Simulation summary

Q: What does PBE+D3(BJ) give for Sn2SSe2Te (P3m1) (at 8 GPa)?
A: The density of electronic states g(E) within roughly 0.2 eV on either side of the Fermi level is 0.533 states/eV per atom.

Task: estimate the DFT (PBEsol) result for rock-salt HfN.
Answer: density of electronic states g(E) within roughly 0.2 eV on either side of the Fermi level 0.311 states/eV per atom and mean magnitude of the group velocity on the Fermi surface 10.78 10⁵ m/s

Q: What does SCAN give for gray tin (Sn) (remark: doubtful)?
A: The density of electronic states g(E) within roughly 0.2 eV on either side of the Fermi level is 0.070 states/eV per atom.

Task: estimate the r²SCAN+rVV10 result for CuSe (P4/nmm, #129).
Answer: density of electronic states g(E) within roughly 0.2 eV on either side of the Fermi level 0.674 states/eV per atom and mean magnitude of the group velocity on the Fermi surface 4.535 10⁵ m/s

Q: What does DFT (PBEsol) give for Mn2FePtZn4 (Pmmm) (-1% uniaxial strain along [100])?
A: The density of electronic states g(E) within roughly 0.2 eV on either side of the Fermi level is 0.629 states/eV per atom, the spin polarisation near the Fermi level is -48.62 %, the maximum site-projected spin moment is 3.148 μ_B, the strain energy Es is 0.523 meV/atom and the uniaxial stress σ (positive in tension) is -1.561 GPa.

Q: What does DFT (PBEsol) give for Cu2NiSn (Amm2, #38) ((001) biaxial strain, ε = -1%)?
A: The density of electronic states g(E) within roughly 0.2 eV on either side of the Fermi level is 0.438 states/eV per atom, the strain energy Es is 1.866 meV/atom and the avg. in-plane stress (+ = tension) is -2.173 GPa.

Q: What does revPBE+D3(BJ) give for beta′-CuZn (P = 5 GPa)?
A: The density of electronic states g(E) within roughly 0.2 eV on either side of the Fermi level is 0.246 states/eV per atom, the mean magnitude of the group velocity on the Fermi surface is 13.54 10⁵ m/s, the intraband plasma frequency ωp (isotropic average) is 9.720 eV and the ρ0λ averaged over transport directions is 7.107 10⁻¹⁶ Ω m².

Task: estimate the DFT-LDA result for Pb2Ru2Th (I4/mmm, #139).
Answer: density of electronic states g(E) within roughly 0.2 eV on either side of the Fermi level 0.556 states/eV per atom

Q: What does r²SCAN+rVV10 give for Al2IrRh (P4/mmm, #123) (in the RhCoAl2 lattice)?
A: The density of electronic states g(E) within roughly 0.2 eV on either side of the Fermi level is 0.229 states/eV per atom and the mean magnitude of the group velocity on the Fermi surface is 4.744 10⁵ m/s.

Task: estimate the DFT (PBE) result for AuLuSn (F-43m, #216) (uniaxially strained by +1.6% along [001]).
Answer: density of electronic states g(E) within roughly 0.2 eV on either side of the Fermi level 0.082 states/eV per atom, strain energy Es 1.691 meV/atom and uniaxial stress σ (positive in tension) 1.378 GPa

Task: estimate the rev-vdW-DF2 result for Te2Zr (P-3m1, #164) ((0001) biaxial strain, ε = +1%).
Answer: density of electronic states g(E) within roughly 0.2 eV on either side of the Fermi level 0.316 states/eV per atom and mean magnitude of the group velocity on the Fermi surface 4.962 10⁵ m/s

Task: estimate the PBE+D3(BJ) result for AgHO6P2 (R32, #155) (remark: doubtful).
Answer: density of electronic states g(E) within roughly 0.2 eV on either side of the Fermi level 0.123 states/eV per atom